{"formula": "beta-Ga₂O₃", "sg": "C2/m, no. 12", "case": "Ga-site Li, Ga site with 4 O ligands, mean bond length 1.84 Å, net spin moment 3 μB when the charge is +1 and 2 μB when it is 0, metastable geometry at charge 0", "xc": "DD-r2SCAN", "remark": "the spin is unsure", "mass-weighted displacement ΔQ between the charge states (+1/0) [amu^½ Å]": 2.43, "largest displacement of an atom between the charge states (+1/0) [Å]": 0.17}
{"formula": "bare CoSi2(111), ending in a Si-Co-Si trilayer", "case": "C atom (bonded to 3 H and Pt; 6.3 Å above the adsorbate-free surface's top heavy atom) of intact adsorbed Pt(MeCp)Me3, coverage 0.91 per nm²", "xc": "PBEsol ΔSCF on r2SCAN+rVV10 geometries", "remark": "its lab check passed, but had no case like this; a charge-transfer final state, so the main line may lie higher", "core-level C 1s binding energy (from the Fermi level, calibrated to one measured line) [eV]": 284.25}
{"formula": "single gas-phase pair of neutral Ni and Sr atoms", "case": "lowest electronic state obtained, classical binary collision, repulsive part of the potential only, energy in the centre-of-mass frame", "xc": "scalar-relativistic ωB97M-V", "remark": "not checked against measurements", "momentum-transfer cross section (at 100 eV) [Å²]": 3.69, "momentum-transfer cross section (at 300 eV) [Å²]": 2.36, "momentum-transfer cross section (at 1000 eV) [Å²]": 1.35, "momentum-transfer cross section (at 3000 eV) [Å²]": 0.703}
{"formula": "a-In–Ga–Zn–O with cation ratio In:Ga:Zn = 4:1:1", "case": "O atom (bonded to 2 In and 1 Ga at 1.85 to 2.14 Å), pristine, quenched model 2", "xc": "HSE06 on r2SCAN geometries", "remark": "such values missed their lab check; a learned potential made the glass", "quadrupole coupling C_Q of ¹⁷O [MHz]": 5.12}
{"formula": "O vacancy with added N near the interface of SiO2 on Si3N4", "case": "0.2 Å into the a-Si₃N₄ from interface 1", "xc": "HSE06 hybrid DFT", "remark": "one site in one model; the defect moves or rebonds away from this site; not checked against measurements", "binding energy (positive if bound) relative to a free N atom (charge +1 before and after) [eV]": 5.52}
{"formula": "SrPtIn₄", "sg": "Cmcm, no. 63", "case": "geometry optimized at the r²SCAN level, axis convention a < c < b", "xc": "LAK", "ballistic conductance per area (across the (111) plane) [×10¹⁵ S/m²]": 0.463}
{"formula": "wurtzite AlN with 8.33% Gd on the cation sublattice", "case": "(0001) film, ε_xx = ε_yy = +3%, single SQS cell (Al₄₄Gd₄N₄₈), lowest unconstrained switching pathway found, 48 f.u. switched", "xc": "DFT-LDA", "remark": "not checked against measurements", "switching barrier [meV per formula unit]": 62.1}
{"formula": "Ti", "sg": "P6₃/mmc, no. 194", "case": "1/3[-12-10](10-11) slip", "xc": "r2SCAN meta-GGA", "slip vector length [Å]": 2.936}
{"formula": "ScRu₂", "sg": "P6₃/mmc, no. 194", "case": "structure optimized with r2SCAN", "xc": "r2SCAN + spin-orbit coupling + Boltzmann transport with a constant mean free path", "remark": "the same calculation in r2SCAN missed its lab check; a component's sign depends on the scattering that is assumed; so anisotropic that a polycrystal's value can lie far from the mean", "ordinary weak-field Hall coefficient at 295 K (negative if electron-like) (field along a) [×10⁻¹⁰ m³/C]": 1.97, "ordinary weak-field Hall coefficient at 295 K (negative if electron-like) (field along c) [×10⁻¹⁰ m³/C]": -1.49, "ordinary weak-field Hall coefficient at 295 K (negative if electron-like) (averaged over directions) [×10⁻¹⁰ m³/C]": 0.817}
{"formula": "hydroxylated m-ZrO₂(-111) surface (4.5 bridging OH/nm²)", "case": "reaction O-H* + Si(nPr)(OMe)3 → O-Si(nPr)(OMe)2* + MeOH (Si(nPr)(OMe)3 = trimethoxy(propyl)silane), cell footprint 1.33 nm²", "xc": "ωB97M-V//r2SCAN+rVV10", "remark": "r2SCAN+rVV10 missed its lab check on barriers; includes a rearrangement of the surface", "activation barrier (from the adsorbed state) [eV]": 0.56}
{"formula": "gaseous Ga(dmae)", "case": "name: (2-dimethylaminoethoxo)gallium", "xc": "PBE0-D3(BJ)//ωB97X-D3(BJ)", "remark": "not checked against measurements", "vertical ionization energy [eV]": 7.74, "adiabatic ionization energy [eV]": 7.44}
{"formula": "Si-doped Σ3 (111)[1-10] symmetric tilt grain boundary of fcc Rh", "case": "energetically preferred site, 0.75 nm² of boundary area per solute atom", "xc": "r2SCAN meta-GGA", "shortest Si-Rh distance from the solute [Å]": 2.65, "Bader charge of the Si solute [e]": 0.68, "Voronoi volume of the Si solute [Å³]": 13.2}